At the DFT (PBEsol) level, AlSbTi6 (Pm-3) shows a modulus of rigidity (G) of 45.5 GPa and a Young modulus of 122 GPa.

At the DFT (PBEsol) level, AuIn2Sn (P-3m1) shows a modulus of rigidity (G) of 16 GPa and a Young modulus of 45 GPa.

At the r2SCAN meta-GGA level, Be12Zr (I4/mmm) shows a modulus of rigidity (G) of 137 GPa and a Young modulus of 303 GPa.

At the r2SCAN meta-GGA level, VP (vanadium monophosphide) (I4_1md) shows a modulus of rigidity (G) of 120 GPa and a Young modulus of 296 GPa.

According to r2SCAN meta-GGA, B2MnOs (P-6m2) has a modulus of rigidity (G) of 169 GPa and a Young modulus of 404 GPa.

According to r2SCAN meta-GGA, AlBiMo2Nb4 (Pmmm) has a modulus of rigidity (G) of 87 GPa and a Young modulus of 225 GPa.

At the r2SCAN meta-GGA level, LiTcO4 (F-43m) shows a modulus of rigidity (G) of 6 GPa and a Young modulus of 16 GPa.

According to r2SCAN meta-GGA, 6H-BaTcO3 (P63/mmc) has a modulus of rigidity (G) of 74 GPa and a Young modulus of 189 GPa.